Computed values

Si(001)-2×1 without spectator adsorbates, loss peak (mostly the Si-H stretch of SiH bonded to three Si) in the infrared difference spectrum (after less before, reacting groups only, field normal to the surface, 20 cm-1 line width) of the step H* + H* → H2(g) (at neighbouring atoms of two dimers in one row (Si-H and Ge-H)), 2.4 nm² cell by r2SCAN+rVV10 (remark: the product may have lower forms) -> harmonic wavenumber 2164 cm-1
α-alumina, Al-site Be, charge +1, C1 but nearly C3 symmetry, local vibrational mode: the highest of 2 by HSE06 at r2SCAN's lattice (remark: its lab check passed, but had no case like this; may lie within the host's longitudinal optical band) -> harmonic wavenumber 940 cm-1
β-Si3N4(0001) with 6.0 NH2 and 6.0 NH per nm², band of the C-H stretch of CH3 bonded to N (the highest in wavenumber of 3 such; one mode per cell) at the reacting site after the step N-H* + SiMe2(NMe2)2 → N-SiMe(NMe2)2* + CH4, 1.5 nm² cell by r2SCAN+rVV10 (remark: such values missed their lab check in r2SCAN+rVV10; the product may have lower forms) -> harmonic wavenumber 3131 cm-1, anharmonic wavenumber (Morse estimate) 3007 cm-1, harmonic wavenumber with D in place of H 2312 cm-1
(101)-oriented alpha-cristobalite SiO₂ with 4.9 Q3 Si-OH surface sites per nm², band of the Mo-Cl stretch of Cl bonded to Mo (mixed with the skeletal bend at Mo bonded to three Cl and two O; one mode per cell) at the reacting site after the step O-MoCl4* + H2O → O-MoCl3(OH)* + HCl (earlier: MoCl5 binds at O-H and loses Cl as HCl), 1.6 nm² cell by PBEsol (remark: such values missed their lab check in r2SCAN+rVV10; the product may have lower forms; less sure, as it couples to atoms that were held) -> harmonic wavenumber 422 cm-1
4H-silicon carbide, pair made of a native C interstitial and Si-site Ga, 4H polytype, charge -1, Cs symmetry, local vibrational mode: the highest of 2, mainly a stretch of C-C by RPBE at r2SCAN's lattice -> harmonic wavenumber 1538 cm-1
wurtzite GaN (space group P63mc), Sn on Ga's site next to interstitial H, charge 0, Cs symmetry, local vibrational mode: the 3rd highest of 3 by HSE06 at r2SCAN's lattice -> harmonic wavenumber (72-site cell, one k-point) 1190 cm-1
m-hafnium oxide, pair made of N in an interstitial position and Hf-site Sn, charge +3, C1 symmetry, local vibrational mode: the highest of 2 by r²SCAN (remark: its lab check passed, but had no case like this; the structure may be metastable in r2SCAN) -> harmonic wavenumber 1036 cm-1, harmonic wavenumber (96-site cell, one k-point) 1038 cm-1, harmonic wavenumber (¹⁵N in place of ¹⁴N at the defect's N) 1011 cm-1